Simulation summary

r2SCAN meta-GGA predicts that monoclinic (P21/c) HfO2 with Na on 6.25% of the cation sites and compensating vacancies on 4.69% of the O sites (stress-free, one quasi-random Hf30Na2O61 cell) (remark: not checked against measurements) has a pseudocubic lattice parameter, shortest axis of 5.126 angstrom, a length of the middle pseudocubic axis of 5.178 angstrom and a long-axis lattice parameter of the pseudocubic cell of 5.309 angstrom.
rev-vdW-DF2 predicts that the surface reaction SiI₄_ads → SiI₃_ads + I_ads on tetragonal MoSi₂(110) terminated by both Mo and Si atoms (remark: the barrier may be too low, as DFT didn't follow the whole path) has a transition-state I–Si bond length for the bond being broken of 3.81 angstrom, a transition-state imaginary-mode wavenumber with immobile slab atoms, sign dropped of 31 1/cm, a net Bader charge of the adsorbate at the transition state of -0.69 e and a zero-point energy correction to the forward activation energy of 0.00 eV.
r2SCAN + T-matrix and Boltzmann transport gives Mn(Si) in 4H-carborundum (4H polytype, quasi-cubic (k) Si site, charge -1, 4 unpaired electrons, no free-carrier scattering, 1e20 defects/cm³) (remark: this method missed its lab check on dopants that give free carriers; leaves out scattering by the defect's spin or reorientation; rough, as its electronic state depends on the k-points; sensitive to a small gap between the defect's levels) an average phonon-defect relaxation rate 1/τ at 2 THz, mass mismatch only of 0.070 ns⁻¹, an average phonon-defect relaxation rate 1/τ at 3 THz, mass mismatch only of 0.41 ns⁻¹, an average phonon-defect relaxation rate 1/τ at 4 THz, mass mismatch only of 1.6 ns⁻¹, an average phonon-defect relaxation rate 1/τ at 6 THz, mass mismatch only of 18 ns⁻¹, an average phonon-defect relaxation rate 1/τ at 8 THz, mass mismatch only of 100 ns⁻¹ and an average phonon-defect relaxation rate 1/τ at 12 THz, mass mismatch only of 42 ns⁻¹.
rev-vdW-DF2 gives a 6-atom Nb cluster on monolayer MoTe2 (lowest form found, unreacted with the surface) (remark: the same calculation in r2SCAN+rVV10 missed its lab check) a per-atom energy with the bulk metal as zero of 2.32 eV and an energy to split into supported clusters of 3 and 3 atoms of 4.60 eV.
r2SCAN meta-GGA predicts that an O atom (bonded to 3 In and 1 Zn; 3.25 Å from the defect) at an O vacancy holding two H (charge +2; as one H on metal and a hydroxyl; the missing O was bonded to 1 In and 2 Zn; nearest metals Zn at 1.9 Å, Zn at 2.0 Å, In at 2.2 Å, Zn at 2.7 Å and Zn at 3.1 Å) in amorphous oxide with a metal composition of In:Ga:Zn = 5:1:6 (remark: such values missed their lab check; a learned potential made the glass) has an electric quadrupole coupling constant C_Q of the O-17 nucleus of 3.08 MHz and an EFG asymmetry parameter η of 0.36.
LAK on r2SCAN geometries gives an O atom (bonded to 3 In; to 3 In and 1 Zn without the defect; 3.60 Å from the defect) at two interstitial H from a split H2 (charge 0; as one H on metal and a hydroxyl; the metals nearest to either H are Zn at 1.6 Å, Zn at 1.7 Å, In at 2.6 Å, Zn at 2.6 Å and In at 2.6 Å) in amorphous indium-zinc oxide (2:1 In:Zn) (remark: such values missed their lab check; a learned potential made the glass) an electric quadrupole coupling constant C_Q of the O-17 nucleus of 3.90 MHz.
r2SCAN molecular dynamics predicts that the recoil ejection of SiH2 from the surface of (100)-oriented Si₀.₅Ge₀.₅ (2×1 reconstruction, starting termination of one H per dimer atom, subsequent HF uptake of 2.4 nm⁻²) (kick along the outward normal to the group SiH2 as a whole, which has 2 Si-Ge bonds to the surface and whose Si lies 2.95 Å below the highest atom, 1.22 nm² cell at 0 K, one trajectory after a recoil of 5.216 eV) has a local moment μ(SiH₂) (within atomic spheres, t = 10.3 fs) of 0.00 μB, a local moment μ(SiH₂) (within atomic spheres, t = 20.8 fs) of 0.00 μB, a local moment μ(SiH₂) (within atomic spheres, t = 34.3 fs) of 0.04 μB, a local moment μ(SiH₂) (within atomic spheres, t = 55.3 fs) of 0.04 μB, a local moment μ(SiH₂) (within atomic spheres, t = 83.8 fs) of 0.03 μB and a local moment μ(SiH₂) (within atomic spheres, t = 115.3 fs) of 0.00 μB.
RPBE//rev-vdW-DF2 gives the reaction NH* → H* + N* on Mo(321) precovered with 14.4 NH per nm² (1.11 nm² cell) (remark: the layer rearranges into a higher form than its reference, and a lower one may exist; the search may have missed a lower arrangement of the layer) a reaction barrier measured from the adsorbed reactant of 0.89 eV, an Ea,rev (from separately adsorbed products) of 1.44 eV and a transition-state energy relative to that on the clean surface, both referenced to the gas phase of 0.79 eV.
PBEsol ΔSCF on r2SCAN geometries gives F on O's site next to N on O's site in cubic Sc2O3 [Ia-3] (charge 0, atom: Sc with 1 N at 2.03 Å, 4 O at 2.03 to 2.21 Å and 1 F at 2.33 Å, 2.0 Å from the defect) (remark: such values missed their lab check, which had only other elements) a ΔEB(Sc 2p) relative to the same site in the perfect lattice of -0.52 eV and a ΔEB(Sc 2p) relative to the perfect-crystal Sc site average of -0.54 eV.
RPBE predicts that trigonal Al₃Ni₂ [P3̄m1, No. 164] (D513 structure, in tension along [0001], other stresses relaxed) has a true stress σ at a tensile strain of 15% of 19.0 GPa, a true stress σ at a tensile strain of 17.5% of 19.9 GPa, a true stress σ at a tensile strain of 20% of 20.2 GPa, a true stress σ at a tensile strain of 22.5% of 20.0 GPa and a true stress σ at a tensile strain of 25% of 19.4 GPa.
RPBE//rev-vdW-DF2 predicts that the reaction Rh(hfac)(CO)2* → Rh(CO)2* + hfac* on Rh(111) precovered with 10.2 Si per nm² (1.57 nm² cell, hfac: hexafluoroacetylacetonate) has a transition-state energy relative to the gas-phase reactant of -0.89 eV.
B3LYP-D4/C-PCM gives the transition state in the aqueous cleavage of the Ge-H bond of Ge(GeH3)(SiH3)2-H (a cluster model of SiGe) by water (3 further explicit waters, in pure water, direct path with no adduct; at this point: Ge-O forms, Ge-H breaks and H transfer) a length of the Ge–H bond to the leaving group of 1.812 angstrom, a magnitude of the imaginary frequency ν‡ of 311 1/cm, a bond-forming Ge–O distance of 2.093 angstrom and an angle between the incoming and leaving groups at the reaction center of 178 °.
PBEsol ΔSCF on r2SCAN+rVV10 geometries predicts that a surface Si atom (bonded to 3 Ti, and to O of the adsorbate; 0.1 Å above the adsorbate-free surface's top heavy atom) beside reacted SO2 (split into 2 × O (on Si and Ti) and S (on Si and Ti)) on bare C54-TiSi2(001) (coverage 0.64 per nm²) (remark: its lab check passed, but had no case like this; the thin slab distorts; the surface is metastable, as it has a lower form; other products may be lower) has a Si 2p3/2 BE (vs. EF, one-point calibration to experiment) of 100.12 eV and a Si 2p3/2 relative binding energy (substrate line set to zero) of 0.96 eV.
HSE06 on r2SCAN geometries predicts that AlN (P63mc) with Y on 2.78% of the Al sites (1.3×10²¹ cm⁻³) (periodic array of neutral dopants, at the undoped r2SCAN lattice, no spin-orbit coupling) (remark: not checked against measurements; other states lie between the host-like edges) has a computed doped-supercell band gap (filled to empty bands, sampled k-points) of 5.501 eV.
r2SCAN meta-GGA gives a Ga atom (bonded to 3 O; to 4 O without the defect; 2.06 Å from the defect) at an O vacancy (charge 0; the missing O was bonded to 3 Ga and 1 Zn; nearest metals Ga at 1.6 Å, Ga at 1.7 Å, Ga at 2.1 Å, Zn at 2.4 Å and Ga at 3.1 Å) in amorphous gallium-zinc oxide (1:2 Ga:Zn) (remark: such values missed their lab check; a learned potential made the glass) a nuclear quadrupole coupling constant C_Q of ⁷¹Ga of 42.9 MHz and an EFG asymmetry parameter η of 0.21.
r2SCAN meta-GGA gives an additional H atom in a-Ru₇₀Ta₃₀ (in one cell, at the highest saddle of the easiest endless path, with nearby atoms Ru 1.68, Ta 1.93, Ta 1.94 Å away) (remark: a learned potential made the glass) a partial charge on hydrogen from Bader analysis of -0.42 e, a rough estimate of the partial volume of hydrogen of 2.9 Å³ and a largest displacement magnitude among host atoms (on Ta) of 0.12 angstrom.
HSE06 hybrid DFT gives the F(O)-Sr(Zr) complex in monoclinic zirconium(IV) oxide [P2₁/c, No. 14] (charge 0, spin 1/2, on the O site with 3 Zr at a mean 2.09 Å, about C1 symmetry, nucleus: Zr with 7 O at 2.05 to 2.25 Å, 3.12 Å from the atom with the most spin) (remark: this charge is never the stable one; the isotropic part lacks core polarization) a ⁹¹Zr anisotropic hyperfine coupling constant b (A∥ = a + 2b) of 0.17 MHz.
PBE0-D3(BJ)/SMD//B3LYP-D4 predicts that HF₂⁻ attack on a Ti(OH)₃-OTi(OH)₃ cluster representing TiO₂ with Ti–O bond rupture in aqueous medium (6 further explicit waters, etchant at 1 mol/L, a path on which the metal first binds the new group) (remark: this method missed its lab check; the change with temperature is unreliable; a lower path may exist; the metal has fewer neighbors than in many solids, so may react far more easily than its film; the metal may hold too few waters; ωB97M-V's barriers on metals are below measured ones; forms with a further bridge, which can be much lower, were left out) has a log10 of the per-bond transition state theory rate in s⁻¹ at 80 °C in 1 M etchant of 7.0.
HSE06 on r2SCAN geometries predicts that an H atom (of a hydroxyl; nearest O at 0.994 and 1.62 Å; its O has Ga at 1.87 Å (which has 5 O), Ga at 1.94 Å (5 O)) at interstitial H (charge +1; as a hydroxyl; nearest metals Ga at 2.4 Å, Ga at 2.4 Å, Ga at 2.6 Å, Zn at 2.7 Å and Zn at 3.1 Å) in amorphous Ga-Zn oxide (Ga:Zn = 5:1) (remark: such values missed their lab check, which had only other elements; a learned potential made the glass) has a ²H quadrupole coupling constant C_Q of 0.200 MHz and an EFG asymmetry parameter η of 0.16.
PW6B95-D3(BJ)//ωB97X-D3(BJ) gives the exchange reaction IrHF₅(g) + AlH₃(g) → IrH₂F₄(g) + AlH₂F(g) (remark: not checked against measurements; a species has a lower, rearranged form; strong spin-orbit coupling is left out) an enthalpy of reaction at 298 K of -325.9 kJ/mol.
rev-vdW-DF2 gives the band of the bend of GeH bonded to B and two Ge (mixed with the rock of BH2 bonded to two Ge; the higher in wavenumber of 2 such; one mode per cell) at the reacting site after the step BH3(g) → BH2* + H* (at the two atoms of one dimer (bare Ge and bare Ge)) on adsorbate-free Ge(001)-(2x1) (2.6 nm² cell) (remark: other bonds also changed, which the equation doesn't show; the product may have lower forms) a harmonic frequency of 514 1/cm.
PBE0-D3(BJ)//ωB97X-D3(BJ) predicts that the gas-phase dissociative ionization e⁻ + Zr(NH2)(NMe2)2 → Zr(NH2)(NMe2) + NMe2⁺ (rearranged) + 2 e⁻ (remark: not checked against measurements; a ground state's spin is unsure) has a thermodynamic threshold (T = 0 K) of 9.80 eV.
LAK on r2SCAN geometries predicts that a Ga atom (bonded to 4 O; 3.89 Å from the defect) at an O vacancy with one H 2.4 Å away (charge -1; as H on metal; the missing O was bonded to 3 Ga; the metals nearest to the vacant site are Ga at 1.4 Å, Zn at 2.0 Å, Ga at 2.3 Å, Zn at 3.0 Å and Ga at 3.2 Å) in amorphous oxide with a metal composition of In:Ga:Zn = 1:2:1 (remark: such values missed their lab check; a learned potential made the glass; metals trap two of the electrons, and in HSE06 such forms are almost never as stable as charge +1; the sign means little, as η is near 1) has a nuclear quadrupole coupling constant C_Q of ⁷¹Ga of 15.3 MHz.
transition-state theory on r2SCAN+rVV10 gives the etch step (*N)2(*NH)SiH + H2O(g) → (*N)2(*NH)Si(OH) + H2(g) (H2O replacing H) on β-Si₃N₄(0001) with 6.0 Si-H and 6.0 NH per 100 Å² (1.50 nm² cell) (remark: this method missed its lab check on barriers) a log10 reaction rate (s⁻¹ per free site, from gas, 1 Torr, 25 °C) of -19.2, a log10 reaction rate (s⁻¹ per free site, from gas, 1 Torr, 250 °C) of -10.4, a log10 reaction rate (s⁻¹ per free site, from gas, 1 Torr, 600 °C) of -5.6, a decadic logarithm of the barrier-crossing rate constant in s⁻¹ from the adsorbed state at 25 °C of -15.2, a decadic logarithm of the barrier-crossing rate constant in s⁻¹ from the adsorbed state at 250 °C of -3.9 and a decadic logarithm of the barrier-crossing rate constant in s⁻¹ from the adsorbed state at 600 °C of 2.1.